DFT results

| crystal | symmetry | method | result |
|---|---|---|---|
| Nowotny–Juza LiMgAs | - | AFQMC on cohesion (with the RPA's size correction) | cohesive energy by AFQMC 2.94 eV per atom; share of the cohesive energy that comes from correlation 39 % |
| Sr3RhSn3 | C2/m | r2SCAN | volume 30.4 Å³/atom |
| Al2CS | I-42d | derived from r2SCAN and from diffusion Monte Carlo on cohesion (with LDA's fixed nodes) | cohesive energy per volume by diffusion Monte Carlo 0.338 eV/Å³ |
| MnSc₂O₄ | Fd3̄m | the RPA on the spins' coupling (on r2SCAN+U's orbitals) | lead of parallel spins by the RPA -3 meV per magnetic atom |